Computed values

rhombohedral gadolinium orthoaluminate (No. 167) by GGA-PBE => net spin moment 1.40 μ_B/atom